{"formula": "K₂PuAl₂Sb₄", "sg": "C2/m", "case": "121Sb nuclear gamma resonance (NGR) spectrum", "xc": "r2SCAN+rVV10", "mean isomer shift δ with respect to InSb [mm/s]": 0.22}
{"formula": "CaYAsSe", "sg": "R3m", "xc": "r2SCAN+rVV10", "heat of formation [eV per atom]": -2.00}
{"formula": "TlSrPS₄", "sg": "Pnma", "xc": "r2SCAN+rVV10", "Vzz at the P nucleus [×10²¹ V/m²]": -0.32, "(Vxx − Vyy)/Vzz at the P site": 0.28}
{"formula": "LiMgScF₆", "sg": "P4₂nm", "xc": "r2SCAN", "electron effective mass mn* (density of states) [m_e]": 9.7, "NC (300 K) [cm^-3]": 7.6e+20, "CB1–CB2 separation [eV]": 0.00, "hole effective mass [m_e]": 3.7, "effective hole mass for density of states calculations [m_e]": 3.5, "effective valence band density of states (300 K) [cm^-3]": 1.7e+20}